Calculated properties

Y6Co4NiPd (I4/mmm, No. 139), -1.2% strain applied along the [100] axis by DFT (r2SCAN) (remark: without LO-TO splitting) -> top zone-centre optical mode 195 1/cm
BaIn2Ga2 (I4/mmm), at 4 GPa by HSEsol+SOC (remark: without LO-TO splitting) -> top zone-centre optical mode 248 1/cm
AgCl3 (R-3m, No. 166) by hybrid DFT (HSE06) (remark: without LO-TO splitting) -> top zone-centre optical mode 295 1/cm
ordered Ga0.25Al0.75P0.75Sb0.25 (Cm, No. 8), at 1 gigapascals by GFN1-xTB (tight binding) (remark: without LO-TO splitting) -> top zone-centre optical mode 414 1/cm